Compound & Space group & System & Theory & Result & experimental value \\
\hline
Ge7In7LiO28S & P1 & no spin & r²SCAN & density ρ 5.32 g cm⁻³; energy of cohesion 4.67 eV atom⁻¹ & - \\
Fe2GaIr4Li & Pmm2 & - & r²SCAN & density ρ 14.76 g cm⁻³; energy relative to competing phases 96 meV per atom; energy of cohesion 5.50 eV atom⁻¹; DOS(EF) 0.49 per eV per atom & - \\
AuF30LiSi4Zn4 & P-1 & - & r²SCAN & density ρ 4.24 g cm⁻³; energy relative to competing phases 13 meV per atom; energy of cohesion 4.17 eV atom⁻¹ & - \\
Cs4Nb20S41 & P3m1 & - & r²SCAN+rVV10 & density ρ 4.08 g cm⁻³; energy relative to competing phases 5 meV per atom; energy of cohesion 5.39 eV atom⁻¹; DOS(EF) 0.25 per eV per atom & - \\
C6Sb2Ti9 & C2/m & - & r²SCAN & density ρ 5.36 g cm⁻³; energy of cohesion 6.36 eV atom⁻¹; DOS(EF) 0.428 per eV per atom & - \\
CaLu2Te6Zr & Fdd2 & - & r²SCAN+rVV10 & density ρ 6.36 g cm⁻³; energy relative to competing phases 52 meV per atom; energy of cohesion 4.67 eV atom⁻¹ & - \\
Sb7Te & R-3m & - & r²SCAN+rVV10 & density ρ 6.75 g cm⁻³; energy relative to competing phases 55 meV per atom; energy of cohesion 2.73 eV atom⁻¹; DOS(EF) 0.38 per eV per atom & - \\
AlGeTe & P-3m1 & - & vdW-DF3-opt2 & density ρ 4.46 g cm⁻³; energy relative to competing phases -28 meV per atom & - \\
CoCrPt6 & Fm-3m & - & r²SCAN & density ρ 18.15 g cm⁻³; energy relative to competing phases 1 meV per atom; energy of cohesion 5.52 eV atom⁻¹; DOS(EF) 1.09 per eV per atom & - \\
Rh4Hg2Zn3H & I4/mmm & - & GGA-PBEsol & density ρ 12.28 g cm⁻³; energy relative to competing phases 60 meV per atom; DOS(EF) 0.39 per eV per atom & - \\
Hf3InPbB2N & R3m & - & r²SCAN & density ρ 11.76 g cm⁻³; energy of cohesion 6.06 eV atom⁻¹; DOS(EF) 0.23 per eV per atom & - \\
As6Ba6Hg3KNa5Ra3S6 & P31m & - & r²SCAN & density ρ 4.92 g cm⁻³; energy of cohesion 3.33 eV atom⁻¹ & - \\
Ba3NTe & P63/mmc & - & r²SCAN & density ρ 5.67 g cm⁻³; energy relative to competing phases 94 meV per atom; energy of cohesion 3.75 eV atom⁻¹; DOS(EF) 0.75 per eV per atom & - \\
CdMoO6Sr2 & P21/c & - & r²SCAN & density ρ 5.86 g cm⁻³; energy relative to competing phases 4 meV per atom; energy of cohesion 5.23 eV atom⁻¹ & - \\
Al2Ge2Y & P-3m1 & - & r²SCAN & density ρ 4.63 g cm⁻³; energy relative to competing phases -22 meV per atom; energy of cohesion 4.30 eV atom⁻¹; DOS(EF) 0.29 per eV per atom & - \\
SrTh3Sb2 & P4/nmm & - & r²SCAN+rVV10 & density ρ 8.97 g cm⁻³; energy of cohesion 5.25 eV atom⁻¹; DOS(EF) 0.64 per eV per atom & - \\
AlCoRh2 & Fm-3m & - & r²SCAN & density ρ 9.32 g cm⁻³; energy of cohesion 5.33 eV atom⁻¹; DOS(EF) 0.821 per eV per atom & - \\
Mo14W & I4/m & - & r²SCAN & density ρ 10.80 g cm⁻³; energy relative to competing phases 3 meV per atom; energy of cohesion 5.78 eV atom⁻¹; DOS(EF) 0.55 per eV per atom & - \\
K2NiF4-type F4K2Mg & - & - & r²SCAN+rVV10 & density ρ 2.93 g cm⁻³; energy of cohesion 4.47 eV atom⁻¹ & density = 2.88 g/cm³ (pycnometry) \\
SrLaMnTaO6 & P21 & - & r²SCAN+U & density ρ 6.98 g cm⁻³; energy relative to competing phases -28 meV per atom & - \\
HgNbO3 & Pm-3m & - & r²SCAN & density ρ 8.81 g cm⁻³; energy relative to competing phases 280 meV per atom; energy of cohesion 4.97 eV atom⁻¹; DOS(EF) 0.40 per eV per atom & - \\
AlCa2HfRh4 & I4/mmm & - & r²SCAN & density ρ 8.37 g cm⁻³; energy relative to competing phases 47 meV per atom; energy of cohesion 5.22 eV atom⁻¹; DOS(EF) 0.34 per eV per atom & - \\
BiSiZr & P4/nmm & - & r²SCAN+rVV10 & density ρ 8.51 g cm⁻³; energy relative to competing phases 195 meV per atom; energy of cohesion 4.92 eV atom⁻¹; DOS(EF) 0.37 per eV per atom & - \\
HfGeSi & Cmcm & - & r²SCAN & density ρ 9.10 g cm⁻³; energy of cohesion 5.52 eV atom⁻¹; DOS(EF) 0.21 per eV per atom & - \\